DFT results

## step in which adsorbed MoF₆ and adsorbed B react to give adsorbed MoF₅ and adsorbed BF on Mo(110)
rev-vdW-DF2 results
remark: further bonds break past the saddle
transition-state Mo–F bond length for the bond being broken: 1.95 Å
F-B separation at the saddle point for the nascent bond: 2.13 Å
magnitude of the imaginary vibrational wavenumber at the saddle point, slab kept rigid: 146 cm^-1
net adsorbate charge at the transition state from Bader analysis: -1.62 e
zero-point energy contribution to the forward activation barrier: -0.04 eV

## the reaction Mo(NH2)F2* → Mo(NH2)F* + F* on Mo/N-terminated β-Mo2N(001)
rev-vdW-DF2 results
transition-state Mo–F bond length for the bond being broken: 3.58 Å
magnitude of the imaginary vibrational wavenumber at the saddle point, slab kept rigid: 105 cm^-1
net adsorbate charge at the transition state from Bader analysis: -1.19 e
zero-point energy contribution to the forward activation barrier: -0.03 eV